BaCdPF (P4/nmm)
functional: r2SCAN
hole mass (harmonic mean over directions): 0.499 m_e

HfZr₂SiO₈ (I4̄, no. 82)
functional: WC
hole mass (harmonic mean over directions): 2.173 m_e

Al4AsSb3 (Cm), -1.5% biaxial strain in the (010) plane
functional: PBEsol
hole mass (harmonic mean over directions): 0.198 m_e
energy relative to the unstrained cell: 4.592 meV/atom
mean in-plane stress, positive in tension: -1.758 GPa

corundum-type gallium(III) oxide, biaxial ε∥ = +1%, (0001) plane
functional: PBE+D3(BJ)
hole mass (harmonic mean over directions): 1.483 m_e

zinc-blende gallium(III) phosphide
functional: PBE
hole mass (harmonic mean over directions): 0.213 m_e
lab value: hole mass = 0.67 m_e (300 K)

KAgIn₂Se₄ (I4̄, no. 82)
functional: PBE
remark: doubtful
hole mass (harmonic mean over directions): 2.897 m_e

Sc₂PbTiO₆ (Pmn2₁, no. 31)
functional: PBE
hole mass (harmonic mean over directions): 1.685 m_e

PbSi4C5 (R3m)
functional: GFN1-xTB (tight binding)
hole mass (harmonic mean over directions): 1.500 m_e
shear modulus (Hill average): 113.3 GPa
Young's modulus (Hill average): 281.0 GPa
elastic constant C11: 349.6 GPa
elastic constant C12: 112.0 GPa